crystal  space group  case  theory  remark  result  lab value
beta-sodium ferrite  -  -  a study of an altermagnet's splitting in HSE06 (with r2SCAN+U's k-mesh correction)  -  mean altermagnetic splitting in HSE06 0.026 eV  -
Mn2NbGe2  I4/mmm, tetragonal  -  DFT (r2SCAN)  -  energy of formation -0.1 eV per atom  -
Sn2AgCaTe4  P4/mmm, tetragonal  -  r2SCAN+rVV10  -  density 6.24 g/cm³; energy above competing phases 63 meV/atom; cohesive energy 3.38 eV/atom; states at Fermi level 0.38 per eV per atom  -
BeRuTi2  Fm-3m, cubic  -  DFT (r2SCAN)  -  calculated band gap 0.0 eV  -
EuB2O3F2  P321  -  DFT (r2SCAN)  the magnetic order is undecided  largest atomic moment 6.83 μB; magnetisation 1.05 T; lead of parallel spins over the best other order 0.0 meV per magnetic atom  -
TlSbO4  I41md, tetragonal  -  r2SCAN+rVV10  -  energy of formation -1.2 eV per atom  -
La2PtO2  I4/mmm  -  hybrid DFT (HSE06)  -  energy of formation -2.7 eV per atom  -
AgLa  Cmcm, orthorhombic  -  DFT (r2SCAN)  -  energy of formation -0.3 eV per atom  -
AlN (aluminum nitride)  -  -  DFT (r2SCAN)  -  electronic permittivity by r2SCAN 4.20  electronic permittivity 4.6
K2MnPdCl6  P4/m  transition: Néel  r2SCAN linear response, Monte Carlo  -  Néel temperature by linear response 444 K  -
NiF3  C2/c  -  a test of r2SCAN+U's magnetic order (no splitting calculated)  -  mean altermagnetic splitting in HSE06 0.000 eV  -
WFe3Co2Al4  P4/nmm  -  DFT (r2SCAN)  -  density 8.20 g/cm³; cohesive energy 4.87 eV/atom; states at Fermi level 0.194 per eV per atom  -
Ni4CaB  P6/mmm, hexagonal  -  DFT (r2SCAN)  -  energy of formation -0.3 eV per atom  -
AgNaSe  P42/mmc, tetragonal  -  DFT (r2SCAN)  -  density 5.02 g/cm³; cohesive energy 2.83 eV/atom  -
TcNaAs  P4/nmm, tetragonal  -  DFT (r2SCAN)  the magnetic order is undecided  largest atomic moment 0.72 μB; magnetisation 0.00 T; size of the spin polarisation at Fermi level 0.0 %  -
TlI (thallium(I) iodide)  R-3, rhombohedral  -  r2SCAN+rVV10  -  net moment 0.0 μB per atom  -